At the r²SCAN level, orthorhombic TaNbB3 (space group No. 63) shows a magnitude of e²qQ/h at the Nb site of 35.0 MHz and a highest Nb NQR frequency of 5.79 MHz.